Calculated properties

Q: What does r2SCAN meta-GGA give for a neutral vacant zinc site (VZn) (next to 8 Au and 4 Zn) in intermetallic NbAu2Zn3 (space group P4/mmm, No. 123) (24-atom cell, chemical potentials of the pure elements)?
A: The E_form is 0.59 eV.

Q: What does DFT-LDA give for Pb substituting for Sc in Sc4C3 (space group I-43d) (1 in 16) (remark: doubtful)?
A: The total spin moment per cell is 0.000 μB and the maximum local spin moment is 0.000 μB.

Q: What does HSE06 hybrid DFT give for a neutral sulfur-on-platinum antisite defect (SPt) (6-fold site) in Pt2AgS3 (platinum silver sulfide) (space group P-3m1, No. 164) (36-atom cell, chemical potentials of the pure elements) (remark: doubtful: it includes the strain energy of another functional's geometry)?
A: The E_form is 2.99 eV.

Task: estimate the MACE-MPA-0 (machine-learned potential) result for cobalt at the manganese position (CoMn) in intermetallic Mn2Al (space group I4/mmm, No. 139) (substitution level 1/18).
Answer: ΔE_sub -0.03 eV

Q: What does r²SCAN+SOC give for a neutral osmium-on-chlorine antisite defect (OsCl) in a sheet of OsO2Cl2 (cell size N_atoms = 20)?
A: The electronic density of states near the Fermi level (within about 0.4 eV) is 0.578 states/eV per atom.

Task: estimate the HSE06 hybrid DFT result for the (010) surface of HfVO4 (space group P2/c) (5.1 Å film).
Answer: maximum local spin moment 0.790 μB

Task: estimate the r2SCAN meta-GGA result for the (110) surface of Sc5ZrAu4 (space group P4/mmm) (7.0 Å film).
Answer: electronic density of states near the Fermi level (within about 0.2 eV) 0.988 states/eV per atom

Q: What does DFT (PBEsol) give for In3AlP2SbAs (space group Cm, No. 8) (remark: doubtful: the gap is so narrow that the bands may be inverted)?
A: The m_e* is 0.04 m_e.

Task: estimate the HSE06+D3(BJ) result for Cu2MoCl6 (copper molybdenum chloride) (space group R-3, No. 148).
Answer: maximum local spin moment 1.787 μB

Task: estimate the HSE06 hybrid DFT result for the (0001) surface of Pd3AuSn2Sb6 (space group R-3) (7.5 Å film) (remark: doubtful: the k-mesh, or the interpolation on it, may be too coarse).
Answer: electron work function 4.59 eV

Q: What does HSE06 hybrid DFT give for the (110) surface of BaVS3 (space group Cmc21) (17.2 Å film) (remark: doubtful)?
A: The computed electronic band gap is 0.42 eV.

Q: What does DFT (PBEsol) give for manganese at the tungsten position (MnW) in Ba2WO5 (barium tungsten oxide) (space group Pnma, No. 62) (substitution level 1/4)?
A: The ΔE_sub is 4.93 eV.

Task: estimate the r2SCAN meta-GGA result for the (10-10) intermetallic VCu2 surface (space group P6/mmm, No. 191) (10.7 Å thick).
Answer: electron work function 5.15 eV

Q: What does DFT (PBEsol) give for La substituting for Ba in Ba2Pt8As (space group Cm) (1 in 6)?
A: The ΔE_sub is -1.46 eV.

Task: estimate the DFT (PBEsol) result for lutetium at the titanium position (LuTi) in half-Heusler TiPtGe (substitution level 1/8) (remark: doubtful).
Answer: total spin moment per cell 0.338 μB and maximum local spin moment 0.032 μB

Task: estimate the rSCAN result for a nanosheet of ordered GaTe0.5S0.5 (space group P6_3mc, No. 186) (4L) (remark: doubtful).
Answer: E_vac − E_CBM 3.81 eV

Task: estimate the DFT-LDA result for gold at the mercury position (AuHg) (site 2 of 2) in ordered Mg0.5Hg0.5Se (space group P1, No. 1) (25% Au doping) (remark: doubtful).
Answer: computed width of the largest electronic gap close to E_F 0.615 eV

Task: estimate the r²SCAN+D3(BJ) result for Bi2SSe2 (space group C2/m, No. 12).
Answer: V/N 28.0 Å^3/atom

Task: estimate the HSE06 hybrid DFT result for the (1 0 0) intermetallic TiRhCu2 surface (space group I4/mmm, No. 139) (7.1 Å thick).
Answer: electron work function 4.25 eV

Q: What does PET-OMAD-S (machine-learned potential) give for Zr3SiC (space group Cmcm, No. 63)?
A: The E_f is -0.89 eV atom⁻¹.

Task: estimate the r2SCAN meta-GGA result for a neutral vacant scandium site (VSc) in intermetallic ScZrZn2 (space group Fm-3m, No. 225) (cell size N_atoms = 32).
Answer: mean outward NN displacement Δr around the defect -0.038 angstrom and largest host-atom relaxation distance 0.109 angstrom

Task: estimate the DFT (PBEsol) result for a neutral Nb-on-Mo antisite (next to 6 Se) in a sheet of NbMo2SSe5 (27-atom cell).
Answer: electronic density of states near the Fermi level (within about 0.4 eV) 0.416 states/eV per atom

Task: estimate the HSE06 hybrid DFT result for Ta2Mo3C2N3 (space group P3m1, No. 156) (remark: doubtful).
Answer: electronic density of states near the Fermi level (within about 0.4 eV) 0.172 states/eV per atom

Q: What does HSE06 hybrid DFT give for a neutral N interstitial in ZnGaBi (space group F-43m) (24-atom cell)?
A: The computed energy of the lowest unoccupied state relative to the highest occupied state is 0.000 eV.

Task: estimate the HISS result for the (1 1 0) intermetallic V2MoRu3 surface (space group P4/mmm, No. 123) (8.2 Å thick).
Answer: electron work function 4.68 eV

Q: What does HSE06 hybrid DFT give for the (11-20) intermetallic MgYAu4Zn2 surface (space group R-3m, No. 166) (9.0 Å thick) (remark: doubtful: it includes the strain energy of another functional's geometry)?
A: The specific surface energy is 1.01 J/m².

Q: What does r2SCAN meta-GGA give for indium at the silicon position (InSi) (site 4 of 7) in MoSi7C8 (space group P3m1, No. 156) (4.76% In doping)?
A: The electronic density of states near the Fermi level (within about 0.4 eV) is 0.155 states/eV per atom.

Task: estimate the DFT-LDA result for the (10-10) face of Sc2InN (scandium indium nitride) (space group P6_3/mmc, No. 194) (14.0 Å thick) (remark: doubtful: it includes the strain energy of another functional's geometry).
Answer: specific surface energy 2.02 J/m²

Q: What does PET-OMat-S (machine-learned potential) give for Ni8Zn3Hg3Ge2 (space group Amm2)?
A: The V/N is 13.7 Å^3/atom.

Q: What does PBEsol+DMFT give for intermetallic Mn3Co (space group P4/mmm, No. 123)?
A: The highest long-lived on-site d-electron moment in the paramagnetic (PM) phase is 2.281 μB and the largest instantaneous d-shell magnetic moment is 2.853 μB.

Q: What does HSE06 hybrid DFT give for iron at the platinum position (FePt) (12-fold site) in intermetallic TiPt2CuAl2 (space group P2/m, No. 10) (substitution level 1/12) (remark: doubtful)?
A: The total spin moment per cell is 3.874 μB.

Q: What does MACE-MPA-0 (machine-learned potential) give for Mg2ZnO3 (magnesium zinc oxide) (space group C2/c, No. 15)?
A: The E_f is -2.37 eV atom⁻¹.